Calculated properties

* AlB2-type YbB2, neutral helium interstitial defect, 54-atom simulation cell, B-rich chemical potentials: HSE06 (remark: doubtful: it includes the strain energy of another functional's geometry) formation enthalpy 2.26 eV
* ZnRh3La2Si4 [P-4m2], neutral zinc antisite on the silicon site (site 1 of 3), 40-atom supercell, elemental reference states: HSE06 (remark: doubtful: it includes the strain energy of another functional's geometry) formation enthalpy 1.16 eV
* Al3Sc2YN6 [P-3m1], neutral scandium antisite on the yttrium site, 48-atom supercell, elemental reference states: PBEsol formation enthalpy -1.16 eV
* GeSi2 [Amm2], neutral Ge vacancy (next to 1 Ge and 3 Si), 36-atom cell, Ge-rich: vdW-DF-C09 (remark: doubtful: it includes the strain energy of another functional's geometry) formation enthalpy 3.17 eV
* Sn4Sb3Te [Cmmm], neutral interstitial antimony, 32-atom supercell, elemental reference states: HSE06 (remark: doubtful: it includes the strain energy of another functional's geometry) formation enthalpy 1.49 eV
* GaCuRhTa [F-43m], neutral tantalum antisite on the gallium site, 32-atom supercell, elemental reference states: HSE06 (remark: doubtful: it includes the strain energy of another functional's geometry) formation enthalpy 2.81 eV
* InPd6Hf [P4/mmm], neutral palladium antisite on the hafnium site, 32-atom supercell, elemental reference states: r2SCAN formation enthalpy 4.08 eV
* Nb5Ru3 [P4/mmm], neutral Nb-on-Ru antisite (site 1 of 2), 32-atom cell, Ru-rich: r2SCAN formation enthalpy 0.04 eV
* AlCoNb [Amm2], neutral cobalt antisite on the niobium site (next to 5 Al, 7 Co and 4 Nb), 36-atom supercell, elemental reference states: r2SCAN (remark: doubtful) formation enthalpy 0.48 eV
* AlNb3C2N2 [P3m1], neutral nitrogen antisite on the carbon site (site 1 of 2), 32-atom supercell, elemental reference states: PBEsol formation enthalpy -2.13 eV
* Sn3Pb3S4Se2 [P3m1], neutral missing lead atom (site 1 of 3), 36-atom supercell, elemental reference states: r2SCAN formation enthalpy 1.29 eV
* InLa2Si2 [P4/mbm], neutral lanthanum antisite on the indium site, 30-atom supercell, elemental reference states: r2SCAN formation enthalpy 0.24 eV